crystal; case; method; remark; ΔE_ads (negative means binding) [eV]
AlMe2Cl adsorbed on amorphous SiO2 with 2.1 OSiMe3 and 2.1 OH per nm²; coverage 0.69 per nm², intact; RPBE-D3//r2SCAN+rVV10; "not checked against measurements; distant slab atoms move, so it may depend on the cell's size; one small patch, and a learned potential made the glass; counts from the monomer, though the vapour can be largely dimers; the surface is metastable, as it has a lower form"; -1.12